| Crystal | Case | Theory | Remark | Result |
|---|---|---|---|---|
| SiGe (F-43m) with Sn on 0.926% of the Si sites (2.2×10²⁰ cm⁻³) | ordered alloy, periodic array of neutral dopants, at the undoped r2SCAN lattice, no spin-orbit coupling | TASK on r2SCAN geometries | not checked against measurements | dopant scattering potential for electrons (rms matrix element times cell volume, between states 0.38 Å⁻¹ apart and 0.00 eV from the band edge) 35 eV Å³ |
| 3C-SiC (F-43m) containing 1.8×10²¹ cm⁻³ of substitutional N_C (3.7% of the C sublattice) | periodic array of neutral dopants, at the undoped r2SCAN lattice, no spin-orbit coupling | HSE06 on r2SCAN geometries | not checked against measurements | dopant scattering potential for electrons (rms matrix element times cell volume, between states 0.96 Å⁻¹ apart and 0.89 eV from the band edge) 31 eV Å³ |
| F-doped InGaZnO4 (R3m, 1.56% of O sites, 7.7×10²⁰ cm⁻³) | crystal with Ga and Zn in separate layers, periodic array of neutral dopants, site beside 1 Ga and 3 Zn, at the undoped r2SCAN lattice, site symmetry 3m, no spin-orbit coupling | LAK on r2SCAN geometries | not checked against measurements; another form is close in energy, and other methods may prefer it | dopant scattering potential for electrons (rms matrix element times cell volume, between states 0.60 Å⁻¹ apart and 1.09 eV from the band edge) 19 eV Å³ |
| InGaZnO4 (space group R3m) doped with 1.4×10²¹ cm⁻³ Zr on 11.1% of the Ga sites | crystal with Ga and Zn in separate layers, periodic array of neutral dopants, at the undoped r2SCAN lattice, no spin-orbit coupling | HSE06 on r2SCAN geometries | not checked against measurements | dopant scattering potential for electrons (rms matrix element times cell volume, between states 0.73 Å⁻¹ apart and 1.51 eV from the band edge) 50 eV Å³ |
| Si3Ge (P-4m2) with a substitutional C concentration of 7.5×10²⁰/cm³ (6.25% of Ge lattice sites) | ordered alloy, periodic array of neutral dopants, at the undoped r2SCAN lattice, no spin-orbit coupling | TASK on r2SCAN geometries | not checked against measurements | dopant scattering potential for electrons (rms matrix element times cell volume, between states 0.57 Å⁻¹ apart and 0.21 eV from the band edge) 18 eV Å³ |
| Ge (Fd-3m) with Sn on 3.12% of the Ge sites (1.4×10²¹ cm⁻³) | periodic array of neutral dopants, at the undoped r2SCAN lattice, no spin-orbit coupling, conduction band edge taken at L | LAK on r2SCAN geometries | not checked against measurements | dopant scattering potential for electrons (rms matrix element times cell volume, between states 1.11 Å⁻¹ apart and 0.03 eV from the band edge) 35 eV Å³ |
| Ge:As (Fd-3m, [As] = 6.8×10²⁰ cm⁻³, 1.56% of Ge sites) | periodic array of neutral dopants, at the undoped r2SCAN lattice, no spin-orbit coupling, conduction band edge taken at L | HSE06 on r2SCAN geometries | not checked against measurements | dopant scattering potential for electrons (rms matrix element times cell volume, between states 0.96 Å⁻¹ apart and 0.02 eV from the band edge) 110 eV Å³ |
| Se-substituted InP (F-43m, P-site dopant fraction 6.25%, dopant concentration 1.2×10²¹ cm⁻³) | periodic array of neutral dopants, at the undoped r2SCAN+rVV10 lattice, no spin-orbit coupling | LAK on r2SCAN geometries | not checked against measurements | dopant scattering potential for electrons (rms matrix element times cell volume, between states 1.07 Å⁻¹ apart and 0.81 eV from the band edge) 43 eV Å³ |
| Ta-substituted SnO2 (P42/mnm, 2.08% of the Sn sublattice, dopant concentration 5.7×10²⁰ cm⁻³) | periodic array of neutral dopants, at the undoped r2SCAN lattice, no spin-orbit coupling | LAK on r2SCAN geometries | not checked against measurements | dopant scattering potential for electrons (rms matrix element times cell volume, between states 0.57 Å⁻¹ apart and 1.07 eV from the band edge) 44 eV Å³ |
| InAs (F-43m) with Sn replacing 3.7% of the In atoms (6.6×10²⁰ cm⁻³) | periodic array of neutral dopants, at the undoped r2SCAN+rVV10 lattice, no spin-orbit coupling | LAK on r2SCAN geometries | not checked against measurements | dopant scattering potential for electrons (rms matrix element times cell volume, between states 0.60 Å⁻¹ apart and 1.21 eV from the band edge) 180 eV Å³ |
| GaAs (F-43m) with Te replacing 1.56% of the As atoms (3.4×10²⁰ cm⁻³) | periodic array of neutral dopants, at the undoped r2SCAN lattice, no spin-orbit coupling | TASK on r2SCAN geometries | not checked against measurements | dopant scattering potential for electrons (rms matrix element times cell volume, between states 0.96 Å⁻¹ apart and 0.43 eV from the band edge) 32 eV Å³ |
| SiGe (F-43m) with Sb replacing 1.56% of the Si atoms (3.7×10²⁰ cm⁻³) | ordered alloy, periodic array of neutral dopants, at the undoped r2SCAN lattice, no spin-orbit coupling | r2SCAN | not checked against measurements | dopant scattering potential for electrons (rms matrix element times cell volume, between states 0.57 Å⁻¹ apart and 0.04 eV from the band edge) 4 eV Å³ |
| InGaZnO4 (space group R3m) doped with 3.1×10²¹ cm⁻³ Ti on 25% of the Zn sites | crystal with Ga and Zn in separate layers, periodic array of neutral dopants, at the undoped r2SCAN lattice, no spin-orbit coupling | HSE06 on r2SCAN geometries | not checked against measurements; dopant states pin the Fermi level, so the carrier count is an estimate | dopant scattering potential for electrons (rms matrix element times cell volume, between states 1.12 Å⁻¹ apart and 2.69 eV from the band edge) 8 eV Å³ |
| β polymorph of Ga2O3 (C2/m) with 6.3×10²⁰ tungsten atoms per cm³ in place of 1.67% of its gallium atoms | periodic array of neutral dopants, site beside 6 O, at the undoped r2SCAN lattice, site symmetry m, no spin-orbit coupling | r2SCAN | not checked against measurements; dopant states pin the Fermi level, so the carrier count is an estimate | dopant scattering potential for electrons (rms matrix element times cell volume, between states 0.56 Å⁻¹ apart and 0.92 eV from the band edge) 21 eV Å³ |
| Ge-doped InGaZnO4 (R3m, 6.25% of In sites, 7.7×10²⁰ cm⁻³) | crystal with Ga and Zn in separate layers, periodic array of neutral dopants, at the undoped r2SCAN lattice, no spin-orbit coupling | LAK on r2SCAN geometries | not checked against measurements | dopant scattering potential for electrons (rms matrix element times cell volume, between states 0.60 Å⁻¹ apart and 1.09 eV from the band edge) 37 eV Å³ |
| InGaZnO4 (R3m) with Sc on 25% of the Zn sites (3.1×10²¹ cm⁻³) | crystal with Ga and Zn in separate layers, periodic array of neutral dopants, at the undoped r2SCAN lattice, no spin-orbit coupling | TASK on r2SCAN geometries | not checked against measurements | dopant scattering potential for electrons (rms matrix element times cell volume, between states 1.12 Å⁻¹ apart and 2.69 eV from the band edge) 14 eV Å³ |
| InGaZnO4 (space group R3m) doped with 1.4×10²¹ cm⁻³ Ge on 11.1% of the In sites | crystal with Ga and Zn in separate layers, periodic array of neutral dopants, at the undoped r2SCAN lattice, no spin-orbit coupling | TASK on r2SCAN geometries | not checked against measurements | dopant scattering potential for electrons (rms matrix element times cell volume, between states 0.73 Å⁻¹ apart and 1.51 eV from the band edge) 22 eV Å³ |
| SiGe (F-43m) with Sn replacing 0.926% of the Ge atoms (2.2×10²⁰ cm⁻³) | ordered alloy, periodic array of neutral dopants, at the undoped r2SCAN lattice, no spin-orbit coupling | LAK on r2SCAN geometries | not checked against measurements | dopant scattering potential for electrons (rms matrix element times cell volume, between states 0.38 Å⁻¹ apart and 0.00 eV from the band edge) 17 eV Å³ |
| β polymorph of Ga2O3 (C2/m) with 9.5×10²⁰ indium atoms per cm³ in place of 2.5% of its gallium atoms | periodic array of neutral dopants, site beside 6 O, at the undoped r2SCAN lattice, no spin-orbit coupling | TASK on r2SCAN geometries | not checked against measurements | dopant scattering potential for electrons (rms matrix element times cell volume, between states 0.67 Å⁻¹ apart and 1.19 eV from the band edge) 15 eV Å³ |
| Tl-doped InGaZnO4 (R3m, 6.25% of In sites, 7.7×10²⁰ cm⁻³) | crystal with Ga and Zn in separate layers, periodic array of neutral dopants, at the undoped r2SCAN lattice, no spin-orbit coupling | r2SCAN | not checked against measurements | dopant scattering potential for electrons (rms matrix element times cell volume, between states 0.60 Å⁻¹ apart and 1.09 eV from the band edge) 130 eV Å³ |
| Ge (Fd-3m) with Sb on 1.56% of the Ge sites (6.8×10²⁰ cm⁻³) | periodic array of neutral dopants, at the undoped r2SCAN lattice, no spin-orbit coupling, conduction band edge taken at L | TASK on r2SCAN geometries | not checked against measurements | dopant scattering potential for electrons (rms matrix element times cell volume, between states 0.96 Å⁻¹ apart and 0.02 eV from the band edge) 5 eV Å³ |
| GaN in the P63mc structure containing 6.1×10²⁰ silicon impurities per cubic centimeter on 1.39% of the gallium lattice positions | periodic array of neutral dopants, at the undoped r2SCAN lattice, no spin-orbit coupling | LAK on r2SCAN geometries | not checked against measurements | dopant scattering potential for electrons (rms matrix element times cell volume, between states 0.40 Å⁻¹ apart and 0.65 eV from the band edge) 59 eV Å³ |
| Si3Ge (P-4m2) with a substitutional Sb concentration of 3.8×10²⁰/cm³ (3.12% of Ge lattice sites) | ordered alloy, periodic array of neutral dopants, at the undoped r2SCAN lattice, no spin-orbit coupling | TASK on r2SCAN geometries | not checked against measurements | dopant scattering potential for electrons (rms matrix element times cell volume, between states 0.57 Å⁻¹ apart and 0.21 eV from the band edge) 13 eV Å³ |
| Ge (Fd-3m) with Bi on 0.463% of the Ge sites (2.0×10²⁰ cm⁻³) | periodic array of neutral dopants, at the undoped r2SCAN lattice, no spin-orbit coupling, conduction band edge taken at L | TASK on r2SCAN geometries | not checked against measurements | dopant scattering potential for electrons (rms matrix element times cell volume, between states 1.11 Å⁻¹ apart and 0.03 eV from the band edge) 120 eV Å³ |
| Ge:Sn (Fd-3m, [Sn] = 6.8×10²⁰ cm⁻³, 1.56% of Ge sites) | periodic array of neutral dopants, at the undoped r2SCAN lattice, no spin-orbit coupling, conduction band edge taken at L | TASK on r2SCAN geometries | not checked against measurements | dopant scattering potential for electrons (rms matrix element times cell volume, between states 0.96 Å⁻¹ apart and 0.02 eV from the band edge) 63 eV Å³ |
| Sb-doped 4H-SiC (P6₃mc, 1.56% of Si sites substituted, 7.6×10²⁰ cm⁻³) | periodic array of neutral dopants, site beside 4 C (hexagonal), at the undoped r2SCAN lattice, site symmetry 3m, no spin-orbit coupling | LAK on r2SCAN geometries | not checked against measurements; another form is close in energy, and other methods may prefer it | dopant scattering potential for electrons (rms matrix element times cell volume, between states 1.18 Å⁻¹ apart and 0.00 eV from the band edge) 2 eV Å³ |
| N-doped 4H-SiC (P6₃mc, 1.56% of C sites substituted, 7.6×10²⁰ cm⁻³) | periodic array of neutral dopants, site beside 4 Si (quasi-cubic), at the undoped r2SCAN lattice, site symmetry 3m, no spin-orbit coupling | TASK on r2SCAN geometries | not checked against measurements; another form is close in energy, and other methods may prefer it | dopant scattering potential for electrons (rms matrix element times cell volume, between states 1.18 Å⁻¹ apart and 0.00 eV from the band edge) 110 eV Å³ |
| Zn-site-doped ZnO (P63mc, [Lu]/([Lu]+[Zn]) = 6.25%, N_Lu = 2.6×10²¹ cm⁻³) | periodic array of neutral dopants, at the undoped r2SCAN lattice, no spin-orbit coupling | TASK on r2SCAN geometries | not checked against measurements | dopant scattering potential for electrons (rms matrix element times cell volume, between states 0.60 Å⁻¹ apart and 1.05 eV from the band edge) 28 eV Å³ |
| Si-doped InGaZnO4 (R3m, 6.25% of Ga sites, 7.7×10²⁰ cm⁻³) | crystal with Ga and Zn in separate layers, periodic array of neutral dopants, at the undoped r2SCAN lattice, no spin-orbit coupling | LAK on r2SCAN geometries | not checked against measurements | dopant scattering potential for electrons (rms matrix element times cell volume, between states 0.60 Å⁻¹ apart and 1.09 eV from the band edge) 8 eV Å³ |
| SiGe (F-43m) with C on 0.926% of the Ge sites (2.2×10²⁰ cm⁻³) | ordered alloy, periodic array of neutral dopants, at the undoped r2SCAN lattice, no spin-orbit coupling | TASK on r2SCAN geometries | not checked against measurements | dopant scattering potential for electrons (rms matrix element times cell volume, between states 0.38 Å⁻¹ apart and 0.00 eV from the band edge) 110 eV Å³ |
| GaAs (F-43m) with Te on 3.7% of the As sites (8.1×10²⁰ cm⁻³) | periodic array of neutral dopants, at the undoped r2SCAN lattice, no spin-orbit coupling | LAK on r2SCAN geometries | not checked against measurements | dopant scattering potential for electrons (rms matrix element times cell volume, between states 0.64 Å⁻¹ apart and 0.49 eV from the band edge) 23 eV Å³ |
| ZnO (P63mc) with Ta on 2.08% of the Zn sites (8.8×10²⁰ cm⁻³) | periodic array of neutral dopants, at the undoped r2SCAN lattice, site symmetry 3m, no spin-orbit coupling | TASK on r2SCAN geometries | not checked against measurements | dopant scattering potential for electrons (rms matrix element times cell volume, between states 0.60 Å⁻¹ apart and 1.05 eV from the band edge) 210 eV Å³ |